Task: estimate the LDA result for ZrFe2In in P4/mmm.
Answer: total magnetic moment per atom 0.22 μ_B/atom

Task: estimate the LAK result for Y3TiO in Pm-3m (on the lattice of Y3ZrO).
Answer: total magnetic moment per atom 0.67 μ_B/atom

Q: What does PBEsol give for intermetallic LaMnIn$_5$ in P4/mmm (biaxially strained by -0.5% in the (100) plane)?
A: The total magnetic moment per atom is 0.38 μ_B/atom.

Q: What does r2SCAN give for the tungsten titanium oxide WTi$_3$O$_8$ in Immm (biaxially strained by +2.4% in the (001) plane)?
A: The total magnetic moment per atom is 0.17 μ_B/atom.